orthorhombic ordered Mg0.5Zn0.5O (space group Pmc21, No. 26), magnesium-site bismuth (BiMg), alloy with ordered site occupancies
functional: HSE06
nearest-neighbor Bi-O distance (charge state +1): 2.18 angstrom
distance of the Bi atom from the lattice site, charge +1: 0.05 angstrom